When a selenium atom occupying an oxygen lattice site in α-quartz SiO$_{2}$ (net magnetization 2 μB (q = +2), 1 μB (q = +1), metastable geometry for q = +2) is calculated with DD-r2SCAN (remark: one vibration describes it poorly; such values missed their lab check), the Huang–Rhys S of the final charge state +2 after a vertical transition at the geometry of charge state +1 is 46, the effective phonon energy ħΩ in charge state +2, along the +2/+1 configuration coordinate is 54 meV, the Huang–Rhys S of the final charge state +1 after a vertical transition at the geometry of charge state +2 is 44 and the effective phonon energy ħΩ in charge state +1, along the +2/+1 configuration coordinate is 34 meV.